Q: What does revPBE give for hexagonal CuSc3S3TeSe (#174)?
A: The calculated band-gap energy is 1.01 eV.

Task: estimate the PBEsol result for orthorhombic Co2RhAl(1 1 0) (#47) (4.2 Å thick).
Answer: calculated band-gap energy 0.00 eV

Q: What does PET-OMAD-S (machine-learned potential) give for a neutral Sb vacancy in tetragonal ordered Cu2Sb0.5As0.5 (#99) (24-atom cell, chemical potentials of the pure elements)?
A: The E_form is 1.50 eV.

Task: estimate the AM05 result for orthorhombic ordered Hf0.5Ti0.5Si(1 0 0) (#31) (7.4 Å thick).
Answer: density of states within about 0.2 eV of the Fermi energy 0.585 states/eV per atom

Task: estimate the PBEsol result for the (100) surface of Co2NiCu (I4/mmm) (6.9 Å film).
Answer: magnetization M 1.04 μ_B/atom

Task: estimate the PBEsol result for substitutional Lu on the Ca site in cotunnite-type CaH2 (site fraction 1/8).
Answer: lattice parameter along the a axis 5.735 Å, b-axis lattice constant 3.532 Å, cell parameter along the c axis 6.638 Å, ⟨d_NN⟩ (dopant site, 9-fold coordination) 2.201 Å and volume change per atom -2.111 %

Q: What does PBE give for the (110) surface of CdO (F-43m) (7.2 Å film) (remark: doubtful: it includes the strain energy of another functional's geometry)?
A: The surface formation energy is 0.73 J m⁻².
In experiments on CdO (Fm-3m), the mean surface energy is 0.5 J/m² (rough surface enthalpy from heat of dissolution of powder, heat of solution calorimetry).

Q: What does PBEsol give for substitutional Al on the Si site in fluorite-type CoSi2 (site fraction 1/16)?
A: The substitution energy is 0.35 eV.

Task: estimate the PBEsol result for substitutional Hf on the Ti site in orthorhombic NbTiSi4 (#22) (site fraction 1/6).
Answer: substitution energy 0.25 eV

Q: What does r2SCAN+rVV10 give for orthorhombic RuMnP2 (#26) (remark: doubtful: it includes the strain energy of another functional's geometry)?
A: The enthalpy of formation is -0.56 eV/atom.

Q: What does r2SCAN give for rhombohedral ordered AlP0.5As0.5(11-20) (#160) (3.9 Å thick) (remark: doubtful: it includes the strain energy of another functional's geometry)?
A: The surface formation energy is 0.75 J m⁻².

Task: estimate the PBEsol result for a (110) surface slab of ZnTi (about 9 Å thick, with aluminum in place of the outermost zinc).
Answer: work function φ 4.66 eV

Task: estimate the PET-OMat-S (machine-learned potential) result for tetragonal NiCoHfSi2 (#129).
Answer: V/N 13.5 Å3/atom

Q: What does r2SCAN give for the (001) surface of MnSe2 (Pa-3) (11.6 Å film) (remark: not the ground state)?
A: The magnetization M is 1.02 μ_B/atom.

Task: estimate the r2SCAN+rVV10 result for tetragonal TlAuSe2(1 0 0) (#119) (5.5 Å thick) (remark: doubtful: it includes the strain energy of another functional's geometry).
Answer: surface formation energy 0.28 J m⁻²

Task: estimate the bond-order (force field) result for rhombohedral ordered CdSe0.5Te0.5 (#160).
Answer: V/N 30.7 Å3/atom

Q: What does LDA give for tetragonal Ti2LaKO6 (#121)?
A: The calculated min. direct gap is 1.887 eV.

Task: estimate the PBE result for monoclinic SnCuAg2(0 1 0) (#11) (4.5 Å thick).
Answer: work function φ 4.40 eV

Q: What does SevenNet-l3i5 (machine-learned potential) give for orthorhombic ordered Hf0.5Ti0.5Si2 (#38) (remark: without LO-TO splitting)?
A: The maximum zone-center phonon frequency (no LO-TO splitting) is 397 cm-1.

Task: estimate the r2SCAN+rVV10 result for MnPtSb (P42/mmc) (remark: doubtful: it includes the strain energy of another functional's geometry).
Answer: enthalpy of formation -0.44 eV/atom

Task: estimate the PBEsol result for orthorhombic PdHfSi(0 0 1) (#62) (15.0 Å thick).
Answer: work function φ 3.93 eV

Q: What does HSE06@PBE give for monoclinic InS (#12)?
A: The calculated min. direct gap is 2.142 eV.
In the lab, InS (β, orthorhombic) shows a smallest direct gap of 2.58 eV.

Task: estimate the PET-OMAD-S (machine-learned potential) result for rhombohedral ZrHf3CN3(11-20) (#160) (4.9 Å thick).
Answer: surface formation energy 3.23 J m⁻²

Q: What does PBE+D3 give for substitutional Hg on the In site in orthorhombic AlGaInAs3 (#25) (site fraction 1/4)?
A: The calculated electronic gap between occupied and empty levels is 0.000 eV.